| crystal | symmetry | method | formation energy per atom [eV/atom] |
|---|---|---|---|
| Fe3Si2 | Pnma | r2SCAN meta-GGA | -0.16 |